Computed values

tetragonal MgLa2Sn9 (P4/mmm), Mg_Sn^× defect (site 2 of 4), 24 atoms per supercell
functional: optB86b-vdW
DOS within ~0.4 eV of EF: 0.542 states/eV per atom

hexagonal IrB3 (P6_3/mmc), v_B^× defect (6-fold site), 32 atoms per supercell
functional: mTASK
DOS within ~0.4 eV of EF: 0.316 states/eV per atom

In4GaAsSb4 (R3m), neutral Sb vacancy (site 2 of 4), 30-atom cell
functional: MVS
DOS within ~0.4 eV of EF: 0.125 states/eV per atom

cubic Hf3VC4 (Pm-3m), Mn_Hf defect, 1 of 12 replaced
functional: HSE06
DOS within ~0.4 eV of EF: 0.193 states/eV per atom
spin polarization around the Fermi energy: 9.13 %
net spin magnetisation per cell: 3.211 μB
largest local magnetic moment (spin contribution): 3.129 μB

tetragonal HfZr2CN2 (I4/mmm), P_C defect, 1 of 5 replaced
functional: rMGGAC
DOS within ~0.4 eV of EF: 0.276 states/eV per atom

tetragonal Hf2Nb2CN3 (P4/mmm)
functional: HSE03
DOS within ~0.4 eV of EF: 0.367 states/eV per atom

monoclinic In3AsSb2 (C2/m)
functional: PBEsol
DOS within ~0.4 eV of EF: 0.369 states/eV per atom

tetragonal Y2Pt3AuAl4 (P-4m2)
functional: HISS
DOS within ~0.4 eV of EF: 0.450 states/eV per atom

monoclinic ordered Zr0.25Ti0.75PtSi (Pm), Ta_Ti defect (site 1 of 3), 1 of 6 replaced
functional: HSE06
DOS within ~0.4 eV of EF: 0.290 states/eV per atom

tetragonal Ti2AlSn (P4/mmm)
functional: HSE06
DOS within ~0.4 eV of EF: 0.478 states/eV per atom

rhombohedral Pd4GeSe8 (R-3m), H_i^× defect, 26 atoms per supercell
functional: r²SCAN
DOS within ~0.4 eV of EF: 0.410 states/eV per atom

rhombohedral Ti2CGe (R-3m), W_Ti defect, 1 of 14 replaced
functional: r2SCAN+SOC
DOS within ~0.4 eV of EF: 0.533 states/eV per atom